DFT results

compound, symmetry, method, states at the Fermi level [per eV per atom]
cubic F12 Pb4 Rb3, Im-3, r²SCAN, 0.16
Y2Mg6Zr, P6/mmm, r²SCAN, 0.73
orthorhombic Pd1 Rh6 Ti5, Immm, r²SCAN, 0.65
tetragonal Co3 Ga16 La4, P4/mmm, r²SCAN, 0.19
orthorhombic Al1 Au2, Cmc2₁, r²SCAN, 0.18
orthorhombic Ag1 N1 Ti3, Cmcm, r²SCAN, 0.78
Pt2AgGe4, C2/m, r²SCAN, 0.33
LiAg3Ir2O6, C2/m, r²SCAN, 0.24
InTi4N3, P63/mmc, r²SCAN, 0.23
NbV5Sn2, P-4m2, r²SCAN, 0.79
trigonal Ba2 La1 Te3, P-3m1, r2SCAN+rVV10, 0.35
hexagonal Al1 Hf1 Rh1, P-62m, r²SCAN, 0.52
tetragonal Al2 C1 Fe4 Mn2, P4/mmm, r²SCAN, 0.66
Ca2PtScO6, P21/c, r²SCAN, 0.43
Ti2AlSn, I-4m2, r²SCAN, 0.61
monoclinic Ba1 Br6 K2 Rb3, C2/m, r2SCAN+rVV10, 0.30
Fe2P, P-62m, r²SCAN, 0.45
tetragonal Ni3 Pt1 Si4 Zr2, P-4m2, r²SCAN, 0.40
Rh3Cu7, C2/m, r²SCAN, 0.94
orthorhombic Au1 Ga2 Gd2 Mg3 Y1, Amm2, r²SCAN, 0.38
Ru2GaAs, P4/mmm, r²SCAN, 0.23
orthorhombic Co3 Dy1 P2, Pmmn, r²SCAN, 0.43
cubic copper selenophosphate (Cu₃PSe₄), P-43m, r²SCAN, 0.25
monoclinic Ag5 Si2 Te7, Cc, r2SCAN+rVV10, 0.46